PET-OMat-S (machine-learned potential) run on Hf2Al (I4/mmm, tetragonal) finished: bulk modulus = 108 GPa
r2SCAN run on Pb2Si2CGe3 (Cmm2, orthorhombic) finished: lattice constant a = 7.050 Å, lattice constant b = 8.210 Å, lattice constant c = 6.324 Å, density = 6.356 g/cm³, mean distance to the nearest neighbour = 2.225 Å
r2SCAN+D3(BJ) run on C10H8Br2Cl2N2Pt (P-1, triclinic), at 1 gigapascals finished: lattice constant a = 3.789 Å, lattice constant b = 8.217 Å, lattice constant c = 10.02 Å, density = 3.200 g/cm³, mean distance to the nearest neighbour = 1.326 Å, shortest distance from C to its first shell of neighbours = 1.080 Å
HSE06 run on Al3Sb2As (Cmcm), -1.2% uniaxial strain along [001] finished: calculated band gap = 0.0 eV
PBEsol+DMFT run on Zr3Ru2Cu (P4/mmm) finished: largest lasting moment of a d shell in the paramagnet = 0.038 μB, largest instantaneous moment of a d shell = 1.474 μB, mass enhancement of the quasiparticles = 1.033
LDA run on C4H6I2N2Zn (Cmcm, orthorhombic), at 4 gigapascals finished: calculated band gap = 3.2 eV
LAK run on WTi3Se8 (P-6m2) finished: density of states within about 0.4 eV of the Fermi level = 0.329 states/eV per atom
optB88-vdW run on V2Ni3Pd3 (Fmmm, orthorhombic) (remark: doubtful: it includes the strain energy of another functional's geometry) finished: energy of formation = -0.1 eV per atom